r2SCAN+rVV10 predicts that ZrGa$_2$PbCl$_8$ (P2/m) has a volume of 29.6 Å³/atom.